First-principles data

| Crystal | Space group | Method | Enthalpy of formation [eV/atom] |
|---|---|---|---|
| trigonal AgLi5Mo2Se4Te3 | P312, trigonal | r²SCAN+rVV10 | -0.8 |